gas-phase reaction RuO(OH)F3 + H2O → RuO(OH)2F2 + HF by PW6B95-D3(BJ)//ωB97X-D3(BJ) (remark: the same calculation in ωB97M-V missed its lab check on activation energies) => activation enthalpy ΔH‡ at 298 K for the singlet pathway from isolated reactants 9.2 kJ mol⁻¹